First-principles data

Compound & Symmetry & Functional & Remark & Formation energy [eV per atom] \\
\hline
Co$_{3}$Zn & Imm2 & DFT (r2SCAN) & doubtful: it includes the strain energy of another functional's geometry & 0.06 \\